Sc<sub>6</sub>MoAs<sub>2</sub> (P-62m, #189) by PET-OMAD-S (machine-learned potential) => bulk modulus 81 GPa
Ta5W2 (R-3m) by EAM (force field) => bulk modulus 219 GPa
Pb<sub>5</sub>S<sub>2</sub>SeTe<sub>2</sub> (C2/m, #12) by PET-OMAD-S (machine-learned potential) => bulk modulus 46 GPa
Mg<sub>3</sub>ZnPt<sub>6</sub>Si<sub>2</sub> (R3m, #160) by PBEsol => bulk modulus 170 GPa